DFT results

[SevenNet-l3i5 (machine-learned potential)] Ba2GaO4 in I4/mmm: bulk modulus = 77 GPa
[PET-OMat-S (machine-learned potential)] Mn2AuCuN in P4/mmm: bulk modulus = 122 GPa